DFT results

crystal & space group & theory & result \\
\hline
YPt$_2$Al$_5$ intermetallic & No. 71 & r2SCAN & color coordinate L* 82; a* -1; CIE 1976 b* coordinate -2; C* (CIELAB color) 2 \\
C$_{12}$H$_{10}$CdCl$_2$N$_6$S$_2$ & No. 13 & r2SCAN+SOC & energy separation of the spin-split valence bands 0.00 meV; valence-band spin-splitting constant 0.00 eV Å; conduction-band spin splitting 0.00 meV; spin-splitting strength α in the conduction band 0.00 eV Å \\
zirconium titanium nickel phosphide (Zr$_2$TiNi$_4$P$_4$) & No. 6 & r2SCAN & occupation n_4d per Zr atom 3.2; centroid of the occupied Zr 4d PDOS (E$_F$ = 0) -3.32 eV; occupation n_3d per Ti atom 3.0; centroid of the occupied Ti 3d PDOS (E$_F$ = 0) -2.51 eV; occupation n_3d per Ni atom 8.9; centroid of the occupied Ni 3d PDOS (E$_F$ = 0) -2.55 eV \\
Ag2PbNpCl8 & P-1 & r2SCAN+rVV10 & m*$_{DOS}$ (electrons) 14 m0; N$_c$ at 300 K 1.3e+21 cm^-3; CB1–CB2 separation within the CBM spin channel 0.07 eV; energy separation to the opposite-spin conduction band minimum 0.53 eV; hole effective mass 1.5 m0; m$_h$* (DOS) 1.5 m0 \\